Calculations on Ta3Ti7C8(001) surface (space group Pm) with GGA-PBEsol yield a specific surface energy of 2.85 J/m².

Calculations on Re2B3(10-17) surface (space group R-3m) with r2SCAN+rVV10 yield a specific surface energy of 3.69 J/m².

Calculations on half-Heusler BiPdLa(100) surface with r2SCAN meta-GGA yield a specific surface energy of 0.82 J/m².

Calculations on the (011) surface of AgNbO3 (space group Pmc21) with r2SCAN meta-GGA yield a specific surface energy of 0.80 J/m².

With r2SCAN+rVV10, we obtain for Sn2SiS4(10-2) surface (space group P21) (remark: perhaps lowered by a distortion) a specific surface energy of 0.29 J/m².

Calculations on Sc2SiBSe(10-11) surface (space group P-6m2) with r2SCAN meta-GGA yield a specific surface energy of 1.41 J/m².

Calculations on Nb3LiO8(10-2) surface (space group P21/c) with r2SCAN meta-GGA yield a specific surface energy of 0.98 J/m².

With r2SCAN+rVV10, we obtain for Sb4TeSe5(20-1) surface (space group P21/m) a specific surface energy of 0.25 J/m².

Calculations on the (100) surface of Ba2Y2O5 (space group C2/m) with r2SCAN meta-GGA yield a specific surface energy of 0.57 J/m².

Calculations on NiHf3O(130) surface (space group Cmcm) (no spin) with r2SCAN meta-GGA yield a specific surface energy of 1.83 J/m².

Calculations on GaInTlI3(10-1) surface (space group P21/m) with r2SCAN+rVV10 yield a specific surface energy of 0.24 J/m².

Calculations on Sn2CdCu5Te4Se4(102) surface (space group P-42m) with r2SCAN meta-GGA yield a specific surface energy of 0.40 J/m².

Calculations on NiCo2B(001) surface (space group Pnma) with r2SCAN meta-GGA yield a specific surface energy of 2.71 J/m².

Calculations on the (110) surface of K4ZnGa12P10 (space group I-43m) with r2SCAN meta-GGA yield a specific surface energy of 0.71 J/m².

With r2SCAN+rVV10, we obtain for BeZn3Se4(310) surface (space group P-43m) a specific surface energy of 0.78 J/m².

Calculations on NOB2F7(101) surface (space group P1) with r2SCAN+rVV10 (remark: perhaps lowered by a distortion) yield a specific surface energy of 0.16 J/m².

Calculations on the (0001) surface of NaLiYScSeS3 (space group R3m) with r2SCAN meta-GGA (remark: may be polar) yield a specific surface energy of 1.25 J/m².

With r2SCAN meta-GGA, we obtain for the (0001) surface of Re3H (space group P-31m) a specific surface energy of 2.18 J/m².

With r2SCAN meta-GGA, we obtain for the (101) surface of BaSnP2S6 (space group P21) a specific surface energy of 0.24 J/m².

With r2SCAN+rVV10, we obtain for α-NF3(010) surface (space group Pnma) a specific surface energy of 0.08 J/m².

With r2SCAN meta-GGA, we obtain for ScCu2LuS4(01-12) surface (space group P3m1) (remark: may be polar) a specific surface energy of 0.58 J/m².

Calculations on the (110) surface of L12 Ni3Ge (space group Pm-3m) with r2SCAN meta-GGA yield a specific surface energy of 2.15 J/m².

Calculations on Ti2Bi2O7(100) surface (space group P41212) with r2SCAN meta-GGA yield a specific surface energy of 0.69 J/m².

Calculations on In4P2Te3(150) surface (space group Imm2) with r2SCAN+rVV10 yield a specific surface energy of 0.59 J/m².